formula & system & method & remark & log10 of the forward rate constant (s⁻¹) from the ZPE-corrected barrier at 125 °C & log10 of the forward rate constant (s⁻¹) from the ZPE-corrected barrier at 400 °C \\
\hline
SiO2 on biaxially strained Si0.5Ge0.5(001) (in-plane lattice constant of Si) & Si dangling bond (backed by two Si and one Ge, a centre of the Pb family) near the interface, 0.9 Å into the Si0.5Ge0.5 from interface 1, total charge 0, reaction: Si-H + HF → Si-F + H2 & r2SCAN + transition-state theory with a kT/h prefactor & one path at one site in one model; not checked against measurements & -4.7 & 2.7 \\
near-interface Si dangling-bond defect backed by one Si and two O in SiO2 on Si(110) & 1.4 Å into the amorphous SiO2 from interface 1, total charge 0, reaction: Si-H + HCl → Si-Cl + H2 & r2SCAN + transition-state theory with a kT/h prefactor & one path at one site in one model; not checked against measurements & -2.3 & 4.1 \\